Simulation summary

compound  symmetry  theory  result
MoCoSeO6  P21212  r²SCAN+U+rVV10  in-plane effective electron mass m*e,∥ 1.9 m_e; electron DOS effective mass 4.7 m_e; 300 K effective density of conduction-band states NC 2.6e+20 cm⁻³; energy separation to the next conduction band of the same spin 0.00 eV; hole eff. mass 3.8 m_e; in-plane effective mass of holes 2.8 m_e
ordered W0.5Mo0.5SeS  P-6m2  r²SCAN+rVV10  computed V(∂Eg^dir/∂V) -1.38 eV; inverse volume compressibility 40.3 GPa
NpSrKO4  I4mm  r²SCAN+U  O 2p PDOS per atom integrated over occupied states 4.8; occupied O 2p band center relative to the valence band maximum -3.07 eV
Mg2In3Bi  P-1  DFT (r2SCAN)  volume per atom 26.1 A^3/atom